Calculated properties

[r2SCAN meta-GGA] Gd₅Au₁₀Cd₃In₂ (I4/mmm): modulus of rigidity = 18.4 GPa, tensile modulus = 52 GPa